First-principles data

SbSeCl (Cm) was studied in HSE06+D3(BJ) (remark: doubtful: it includes the strain energy of another functional's geometry), where its configurational energy (P21/m ordering taken as zero) equals -1.113 meV per atom.